[RPBE] Ni-decorated (0001) Σ7 twist GB in HCP Ru, 0.75 solute atoms per nm² (remark: the same calculation in r2SCAN missed its lab check): ΔE_seg of the lowest-energy segregation site vs. the most stable bulk Ru site (negative = favourable) = -0.36 eV